Task: estimate the r2SCAN+D3(BJ) result for CsKGeF6 [P3m1] (remark: doubtful: it includes the strain energy of another functional's geometry).
Answer: formation energy referenced to the P-3 phases of K2GeF6 and Cs2GeF6 24.02 meV per atom